According to r2SCAN meta-GGA, a neutral aluminum vacancy (V_Al) (site 2 of 3) in GaAl₃B₂N₆ [Cm] (36-atom supercell) has a net spin magnetic moment per cell of 3 μB and a largest atomic spin magnetic moment of 0.571 μB.